DFT results

We ran r²SCAN+D3(BJ) on a neutral Hf-on-Zr antisite in HfZrSe3Te [P3m1] (24-atom cell, from the pure elements) and found that its E_form is 0.1 eV.
We ran GGA-PBE on the neutral Li interstitial in ordered Ge1.5Si1.5N4 [#166] (28-atom cell, from the pure elements) and found that its E_form is 2.7 eV.